Calculations on a Ga atom (neighbours O at 1.84, 1.84 and 1.94 Å; nearest metal Ga at 3.14 Å; 1.8 Å from the defect) with the most spin in its sphere at an O vacancy (charge +1; the missing O was bonded to 2 In and 1 Ga; nearest metals Ga at 1.8 Å, In at 2.5 Å, In at 2.5 Å, Zn at 2.9 Å and Ga at 3.0 Å) in amorphous In-Ga-Zn oxide (In:Ga:Zn = 2:3:1) with LAK on r2SCAN geometries (remark: not checked against measurements; a learned potential made the glass; it may ionize in a larger cell; the isotropic part lacks core polarization; this form is never the stable one in HSE06) yield an isotropic hyperfine coupling a_iso of gallium-69 of 2762 MHz, a gallium-69 principal hyperfine value of least magnitude of 2694 MHz, an intermediate-magnitude ⁶⁹Ga A-tensor principal component of 2696 MHz and a ⁶⁹Ga HFC tensor principal value of greatest magnitude of 2895 MHz.